DFT results

When the band of the symmetric Hf-O stretch of O bonded to C and Hf (mixed with the O-C stretch of CH3 bonded to O; one mode per cell) at the reacting site after the step O-Hf(OMe)3* + H2O → O-Hf(OH)(OMe)2* + MeOH (earlier: Hf(OMe)4 monomer binds at O-H and loses OMe as MeOH) on α-cristobalite SiO2(101) with a single-silanol density of 4.9 nm⁻² (1.6 nm² supercell) is calculated with rev-vdW-DF2 (remark: not checked against measurements; the product may have lower forms; less sure, as it couples to atoms that were held), the out-of-plane IR intensity per cell is 14 km/mol.